{"formula": "reaction Ir(MeCp)(cod)* + O* → Ir(cyclo[C(CH2)CHCHCHCH])(cod)* + OH* on Ir(111) precovered with 7.4 O per nm²", "case": "1.61 nm² cell, cod: 1,5-cyclooctadiene", "xc": "r2SCAN+rVV10//rev-vdW-DF2", "remark": "the same calculation in rev-vdW-DF2 missed its lab check on clean surfaces' barriers; includes a transfer of charge that depends on the cell, and is probably overstated; the barrier may be too high, as the path starts above the reactants' lowest state", "reaction barrier referenced to the separately adsorbed reactants [eV]": 1.23}